MgPdInSn (space group P3m1); r²SCAN; minimum palladium–indium bond distance d$_{min}$ 2.67 Å; minimum magnesium–palladium bond distance d$_{min}$ 2.69 Å; minimum palladium–tin bond distance d$_{min}$ 2.76 Å